First-principles data

[MS-PBEl] sodium orthogermanate in P-1, S_O defect (site 2 of 4), 1 in 16 (remark: doubtful: it includes the strain energy of another functional's geometry): substitutional energy = 2.06 eV
[HSEsol] CaZnGa3 in I4mm, (100) surface, 6.2 Å film (remark: doubtful: it includes the strain energy of another functional's geometry): specific surface energy = 1.00 J m-2
[r2SCAN] GaTi2C MAX phase, Hf_Ti defect, 1 in 16: substitutional energy = 0.20 eV
[r2SCAN+D3(BJ)] SrCu3 in R-3m, (11-20) surface, 8.3 Å film (remark: doubtful: it includes the strain energy of another functional's geometry): specific surface energy = 1.24 J m-2
[r2SCAN] Sr2CuWO6 in I4/m, (100) surface, 10.7 Å film: largest on-site spin moment = 0.637 Bohr magnetons
[PBEsol] Ti3GeC in Cmcm, (110) face, 6.0 Å film: specific surface energy = 2.70 J m-2
[LDA] HfSnSSe3 in Pm, sheet, 3 layers: calculated band gap = 0.00 eV
[r2SCAN+rVV10] Ni4PdCo3 in R3m: DOS within ~0.4 eV of EF = 1.044 states/eV per atom, spin polarization ratio near the Fermi energy = -72.28 %, largest on-site spin moment = 2.048 Bohr magnetons